We ran GGA-PBEsol on double perovskite Sr$_{2}$AlNbO$_{6}$ (+1% (110) biaxial strain) and found that its volume is 11.9 Å³ per atom.
When tetragonal Ag2HgGeTe4 (No. 121) (on the lattice of Ag2HgSnTe4) is calculated with GGA-PBEsol, the lowest optical phonon at the zone centre (negative if imaginary) is 28.95 cm⁻¹.
We ran PET-OMat-S (machine-learned potential) on Hf$_{3}$NbC$_{2}$Si$_{2}$ (P3m1) and found that its elastic constant C44 is 131.4 GPa, its Poisson's ratio (Hill average) is 0.252, its longitudinal speed of sound in a polycrystal is 5.615 km/s, its transverse speed of sound in a polycrystal is 3.233 km/s and its elastic Debye temperature is 431.6 K.
We ran HISS on Ag$_{4}$IClBr$_{2}$ (I$\bar{4}$) and found that its elastic constant C13 is 27.22 GPa, its elastic constant C33 is 31.27 GPa, its elastic constant C44 is 6.84 GPa, its Poisson's ratio (Hill average) is 0.427, its longitudinal speed of sound in a polycrystal is 2.633 km/s and its transverse speed of sound in a polycrystal is 0.939 km/s.
When InAlN2 (P3m1) (at 7.5 GPa) is calculated with GLLB-SC, the calculated band gap is 2.18 eV. Experimentally, Al0.5In0.5N (alloy, wurtzite, P63mc) has an optical gap of 2.56 eV (film, sputtered on sapphire, degenerate n-type 10^20-10^21 cm-3, Burstein-Moss shifted).
We ran G0W0+BSE on LiNbO3-type MgTiO3 (R3c) and found that its binding energy of the lowest direct exciton is 0.921 eV, its energy of the lowest bright exciton is 4.990 eV and its refractive index at 589 nm with excitons is 2.222. When MgTiO3 (geikielite (hexagonal), R-3) is measured, the refractive index is 2.19 (mean index).
When Cd$_{4}$PbS$_{4}$Se (R3m) is calculated with SG4, the hole mass (harmonic mean over directions) is 0.400 m_e.
When SrB2C2 (I4/mcm) is calculated with PET-OMAD-S (machine-learned potential) (remark: without LO-TO splitting), the highest zone-center phonon frequency is 1272 cm⁻¹.